Computed values

crystal & system & theory & remark & ΔE$_{rxn}$ (to separated products) [eV] \\
\hline
Si$_{0.5}$Ge$_{0.5}$(100)-(2×1):H (one H per dimer atom) & etch step (*Si)SiH3 → *SiH + SiH2(g) (SiH2 leaving; once the site has reacted with 2 H2), at the Si that starts bonded to H at 1.48, H at 1.49, H at 1.49 and Si at 2.35 Å, whose 1.48 Å bond breaks, whose 2.35 Å bond breaks, 1.22 nm² cell & HSE06-D3(BJ)//r2SCAN+rVV10 with a ωB97M-V cluster correction & r2SCAN+rVV10 missed its lab check on desorption; may include the relief of strain in an etched pit; one random arrangement of the alloy & 2.59 \\